MACE-MPA-0 (machine-learned potential) predicts that trigonal BaSr2Zr2PbO9 (P3m1) (remark: doubtful: the cell and its end members may not have kept one structure) has a ΔE_mix vs. P-3m1 Ba3Zr2PbO9 and P-3m1 Sr3Zr2PbO9 of -0.566 meV per atom.